Calculated properties

Formula; System; Method; Remark; Result
gaseous TeMePh⁻; doublet, in loosely held pieces, anion of: methyl(phenyl)tellurium; ωB97X-D3(BJ); the ion is at best metastable; "Hirshfeld charge on the Te atom -0.56 e; Hirshfeld spin population on the Te atom 0.00"
gaseous Te(NH2)(OtBu); name: amido(tert-butoxo)tellurium; ωB97X-D3(BJ); -; "Hirshfeld charge on the Te atom 0.26 e; Hirshfeld charge on the amido ligand -0.08 e; Hirshfeld charge on the tert-butoxo ligand -0.18 e"
gaseous TeCl(NiPr2); name: chloro(diisopropylamido)tellurium; ωB97X-D3(BJ); -; "Hirshfeld charge on the Te atom 0.24 e; Hirshfeld charge on the Cl atom -0.21 e; Hirshfeld charge on the diisopropylamido ligand -0.03 e"